Calculated properties

ruthenium (Ru) [P6_3/mmc, hexagonal], unsupported (10-10) film with a thickness of 1.88 nm, made, 16-atomic-layer slab, Ru termination on both sides, each cut 0.78 Å above the adjacent layer, 300 K, current ∥ [0001] | PBEsol on rescaled r2SCAN geometries (remark: not checked against measurements; functionals differ widely on its moments) | ballistic conductance normalised to width: 27.4 G₀/nm | ballistic conductance per unit cross-sectional area: 1.14 ×10¹⁵ S/m² | Sharvin conductance per unit area relative to the bulk value: 0.671 | conductivity relative to bulk at the same constant relaxation time: 0.422 | percentage of ballistic conductance carried by majority-spin electrons: 52 %
molybdenum phosphide (MoP) [P-6m2, hexagonal], unsupported (0001) film with a thickness of 1.11 nm, made, 7 atomic layers, Mo-terminated on both sides, T = 300 K, transport along [1-100] | PBEsol + non-self-consistent spin-orbit coupling on rescaled r2SCAN geometries (remark: not checked against measurements) | ballistic conductance normalised to width: 9.78 G₀/nm | ballistic conductance per unit cross-sectional area: 0.686 ×10¹⁵ S/m² | Sharvin conductance per unit area relative to the bulk value: 1.11 | conductivity relative to bulk at the same constant relaxation time: 0.536
nickel monoaluminide (NiAl) [Pm-3m, cubic], unsupported (110) film with a thickness of 0.61 nm, made, 3 layers of atoms, upper face decorated with ordered fluorine adatoms (8.6 nm⁻²), J ∥ [1-10], T = 300 K | PBEsol on rescaled r2SCAN geometries (remark: not checked against measurements) | ballistic-limit G/W (chemical potential shift Δμ = -0.2 eV): 7.33 G₀/nm | ballistic-limit G/W (chemical potential shift Δμ = -0.1 eV): 7.49 G₀/nm | ballistic-limit G/W (chemical potential shift Δμ = +0.1 eV): 6.71 G₀/nm | ballistic-limit G/W (chemical potential shift Δμ = +0.2 eV): 6.50 G₀/nm